polar o-phase (Pca21) HfO<sub>2</sub> containing uncompensated O vacancies at a site concentration of 3.12%, (001) film at -2% biaxial strain, Hf32O62 cell, lowest unconstrained path found for polarization reversal in 32 formula units by DFT-r2SCAN (remark: not checked against measurements; a path that begins at a vacancy wasn't tried) => ferroelectric switching barrier 34.7 meV per formula unit
Ba- and Ta-codoped o-ZrO<sub>2</sub> (Pca2₁), Ba at 3.12% and Ta at 6.25% of the cation sublattice, zero stress, single Zr<sub>29</sub>Ta<sub>2</sub>BaO<sub>64</sub> SQS, lowest-energy unconstrained switching path found, 32 f.u. reversed by DFT (LDA) (remark: not checked against measurements) => ferroelectric switching barrier 29.9 meV per formula unit
ZnO (wurtzite), Hf content 4.17% of cation sites, compensating cation vacancies 4.17% of cation sites, zero stress, single Zn<sub>44</sub>Hf<sub>2</sub>O<sub>48</sub> SQS, lowest-energy unconstrained switching path found, 48 f.u. reversed by r²SCAN+rVV10 (remark: not checked against measurements) => ferroelectric switching barrier 65.6 meV per formula unit
tin-doped ZrO<sub>2</sub> in the polar Pca2_1 phase, Sn on 6.25% of cation sites, (111)-oriented film at 0% epitaxial strain, biaxial, one Zr<sub>30</sub>Sn<sub>2</sub>O<sub>64</sub> special quasirandom structure, uniform switching through the Pbcm phase, oxygen ions passing through the cation planes by DFT (LDA) (remark: not checked against measurements) => ferroelectric switching barrier 136.0 meV per formula unit, energy of the switched state relative to the initial state, with the dopant sites unchanged 0.2 meV per formula unit, spontaneous polarization P<sub>s</sub> (half the switched charge along c) 67.6 μC/cm²
polar Pca2₁ phase of ZrO<sub>2</sub> doped with N on 3.12% of anion sites and compensated by vacancies on 1.56% of O sites, (111) thin film, ε<sub>biaxial</sub> = 0%, Zr<sub>32</sub>O<sub>61</sub>N<sub>2</sub> supercell, coherent switching via Pbcm with oxygen passing through the cation layers by DFT-r2SCAN (remark: not checked against measurements) => ferroelectric switching barrier 157.3 meV per formula unit, energy of the switched state relative to the initial state, with the dopant sites unchanged 18.4 meV per formula unit, spontaneous polarization P<sub>s</sub> (half the switched charge along c) 67.6 μC/cm²
wurtzite GaN with Be on 4.17% of the cation sites and Zr on 4.17% of the cation sites, stress-free, one quasi-random Ga44Be2Zr2N48 cell, uniform polarization reversal through the layered hexagonal structure by DFT-r2SCAN (remark: not checked against measurements) => ferroelectric switching barrier 433.7 meV per formula unit, energy of the switched state relative to the initial state, with the dopant sites unchanged -1.3 meV per formula unit, spontaneous polarization P<sub>s</sub> (half the switched charge along c) 132.2 μC/cm²
Ba-doped polar orthorhombic Hf<sub>0.5</sub>Zr<sub>0.5</sub>O<sub>2</sub> (Pca2₁) with Ba on 3.12% of cation sites and charge-compensating vacancies on 1.56% of O sites, (001) film, +2% biaxial strain, Zr<sub>16</sub>Hf<sub>15</sub>BaO<sub>63</sub> SQS cell, homogeneous polarization switching via the tetragonal phase by HSE06 on r²SCAN+rVV10 geometries (remark: not checked against measurements; the tetragonal structure is no minimum here, so the path may pass by others) => ferroelectric switching barrier 40.9 meV per formula unit
w-AlN:(Ti,C) with Ti substituting 2.08% of cations and C substituting 2.08% of anions, zero stress, single Al<sub>47</sub>TiCN<sub>47</sub> SQS, lowest-energy unconstrained switching path found, 48 f.u. reversed by HSE06 on r²SCAN+rVV10 geometries (remark: not checked against measurements) => ferroelectric switching barrier 89.2 meV per formula unit
polar orthorhombic (Pca21) HfO2 with Y on 9.38% of the cation sites and V on 9.38% of the cation sites, stress-free, one quasi-random Hf26Y3V3O64 cell, uniform polarization reversal through the tetragonal structure by DFT (LDA) (remark: not checked against measurements) => ferroelectric switching barrier 44.1 meV per formula unit, energy of the switched state relative to the initial state, with the dopant sites unchanged 9.7 meV per formula unit, spontaneous polarization P<sub>s</sub> (half the switched charge along c) 46.7 μC/cm²
cerium-doped Hf<sub>0.5</sub>Zr<sub>0.5</sub>O<sub>2</sub> in the polar Pca2_1 phase, Ce on 12.5% of cation sites, (001) film, -2% biaxial strain, Hf<sub>14</sub>Zr<sub>14</sub>Ce<sub>4</sub>O<sub>64</sub> SQS cell, homogeneous polarization switching via the tetragonal phase by r²SCAN+rVV10 (remark: not checked against measurements) => ferroelectric switching barrier 40.6 meV per formula unit, energy of the switched state relative to the initial state, with the dopant sites unchanged 4.9 meV per formula unit, spontaneous polarization P<sub>s</sub> (half the switched charge along c) 53.6 μC/cm²
Sr and Zr co-doped wurtzite AlN (4.17% and 4.17% of cation sites, respectively), fully relaxed, one Al<sub>44</sub>Sr<sub>2</sub>Zr<sub>2</sub>N<sub>48</sub> SQS, uniform switching through the layered hexagonal (P6_3/mmc) structure by r²SCAN+rVV10 (remark: not checked against measurements) => ferroelectric switching barrier 239.5 meV per formula unit, energy of the switched state relative to the initial state, with the dopant sites unchanged 12.9 meV per formula unit, spontaneous polarization P<sub>s</sub> (half the switched charge along c) 128.0 μC/cm²
Mg and Hf co-doped wurtzite AlN (8.33% and 8.33% of cation sites, respectively), (0001) layer, +1% biaxial strain, one quasi-random Al<sub>40</sub>Mg<sub>4</sub>Hf<sub>4</sub>N<sub>48</sub> structure, lowest polarization-inversion path found with no constraint on the path, 48 formula units by DFT (LDA) (remark: not checked against measurements) => ferroelectric switching barrier 76.1 meV per formula unit
Sc-doped polar orthorhombic HfO<sub>2</sub> (Pca2₁) with Sc on 6.25% of cation sites and charge-compensating vacancies on 1.56% of O sites, (111)-oriented film at -2% epitaxial strain, biaxial, one Hf<sub>30</sub>Sc<sub>2</sub>O<sub>63</sub> special quasirandom structure, uniform switching in which polar layers become spacers and vice versa by DFT-PBEsol (remark: not checked against measurements) => ferroelectric switching barrier 61.5 meV per formula unit, energy of the switched state relative to the initial state, with the dopant sites unchanged 16.9 meV per formula unit, spontaneous polarization P<sub>s</sub> (half the switched charge along c) 55.3 μC/cm²
polar orthorhombic (Pca21) Hf0.5Zr0.5O2 with N on 3.12% of the anion sites and compensating vacancies on 1.56% of the O sites, (001) film at 0% biaxial strain, one quasi-random Hf16Zr16O61N2 cell, lowest unconstrained path found for polarization reversal in 32 formula units by DFT-r2SCAN (remark: not checked against measurements; the path passes a structure below both polar states) => ferroelectric switching barrier 41.9 meV per formula unit
Ca-doped polar orthorhombic HfO<sub>2</sub> (Pca2₁) with Ca on 6.25% of cation sites and charge-compensating vacancies on 3.12% of O sites, (001)-oriented film at -2% epitaxial strain, biaxial, one Hf<sub>30</sub>Ca<sub>2</sub>O<sub>62</sub> special quasirandom structure, uniform switching through the Pbcm phase, oxygen ions passing through the cation planes by DFT (LDA) (remark: not checked against measurements) => ferroelectric switching barrier 129.1 meV per formula unit, energy of the switched state relative to the initial state, with the dopant sites unchanged -0.1 meV per formula unit, spontaneous polarization P<sub>s</sub> (half the switched charge along c) 64.7 μC/cm²
polar orthorhombic (Pca21) Hf<sub>0.5</sub>Zr<sub>0.5</sub>O<sub>2</sub> with Sc on 3.12% of the cation sites and H on 1.56% of the anion sites, stress-free cell, one SQS of composition Zr<sub>16</sub>Hf<sub>15</sub>ScO<sub>63</sub>H, uniform +P to -P reversal, polar ↔ spacer layers by DFT-PBEsol (remark: not checked against measurements; another path to the same state is lower) => ferroelectric switching barrier 102.1 meV per formula unit
polar orthorhombic (Pca21) ZrO2 with La on 12.5% of the cation sites and W on 6.25% of the cation sites, stress-free, one quasi-random Zr26La4W2O64 cell, uniform polarization reversal with oxygen crossing the cation planes, through Pbcm by DFT-PBEsol (remark: not checked against measurements) => ferroelectric switching barrier 140.2 meV per formula unit, energy of the switched state relative to the initial state, with the dopant sites unchanged -4.1 meV per formula unit, spontaneous polarization P<sub>s</sub> (half the switched charge along c) 73.9 μC/cm²
polar orthorhombic (Pca21) Hf0.5Zr0.5O2 with Be on 3.12% of the cation sites and compensating vacancies on 1.56% of the O sites, (111) film at +2% biaxial strain, one quasi-random Zr16Hf15BeO63 cell, uniform polarization reversal through the tetragonal structure by r²SCAN+rVV10 (remark: not checked against measurements) => ferroelectric switching barrier 34.2 meV per formula unit, energy of the switched state relative to the initial state, with the dopant sites unchanged 25.0 meV per formula unit, spontaneous polarization P<sub>s</sub> (half the switched charge along c) 39.4 μC/cm², spontaneous polarization P<sub>s</sub> perpendicular to the film plane 22.4 μC/cm²
AlN (wurtzite), Si content 6.25% of cation sites, compensating cation vacancies 2.08% of cation sites, (0001) film, +3% biaxial strain, Al<sub>44</sub>Si<sub>3</sub>N<sub>48</sub> SQS cell, homogeneous polarization switching via the h-BN-like structure by DFT-r2SCAN (remark: not checked against measurements) => ferroelectric switching barrier 215.3 meV per formula unit, energy of the switched state relative to the initial state, with the dopant sites unchanged -0.3 meV per formula unit, spontaneous polarization P<sub>s</sub> (half the switched charge along c) 122.8 μC/cm²
Al<sub>0.75</sub>Sc<sub>0.25</sub>N (wurtzite), Si content 6.25% of cation sites, compensating cation vacancies 2.08% of cation sites, (0001) film, -1% biaxial strain, Al<sub>32</sub>Sc<sub>12</sub>Si<sub>3</sub>N<sub>48</sub> SQS cell, homogeneous polarization switching via the h-BN-like structure by HSE06 on r²SCAN+rVV10 geometries (remark: not checked against measurements) => ferroelectric switching barrier 348.6 meV per formula unit
polar orthorhombic (Pca21) ZrO2 with Ga on 6.25% of the cation sites and compensating vacancies on 1.56% of the O sites, (111) film at 0% biaxial strain, one quasi-random Zr30Ga2O63 cell, lowest unconstrained path found for polarization reversal in 32 formula units by HSE06 on r²SCAN+rVV10 geometries (remark: not checked against measurements) => ferroelectric switching barrier 20.8 meV per formula unit
w-GaN:Lu with Lu at 33.3% of cation sites, (0001) film, -1% biaxial strain, Ga<sub>32</sub>Lu<sub>16</sub>N<sub>48</sub> SQS cell, homogeneous polarization switching via the h-BN-like structure by DFT-r2SCAN (remark: not checked against measurements) => ferroelectric switching barrier 390.3 meV per formula unit, energy of the switched state relative to the initial state, with the dopant sites unchanged 1.8 meV per formula unit, spontaneous polarization P<sub>s</sub> (half the switched charge along c) 116.3 μC/cm²
orthorhombic Pca2₁ ZrO<sub>2</sub>, (101) film under -1% biaxial strain, lowest of the unconstrained polarization-reversal paths found, 32 f.u. reversed by DFT (LDA) (remark: not checked against measurements; its saddle is one of uniform reversal) => ferroelectric switching barrier 42.5 meV per formula unit
Be and Sn co-doped wurtzite AlN (4.17% and 4.17% of cation sites, respectively), fully relaxed, one Al<sub>44</sub>Be<sub>2</sub>Sn<sub>2</sub>N<sub>48</sub> SQS, uniform switching through the layered hexagonal (P6_3/mmc) structure by r²SCAN+rVV10 (remark: not checked against measurements) => ferroelectric switching barrier 246.2 meV per formula unit, energy of the switched state relative to the initial state, with the dopant sites unchanged 1.5 meV per formula unit, spontaneous polarization P<sub>s</sub> (half the switched charge along c) 134.8 μC/cm²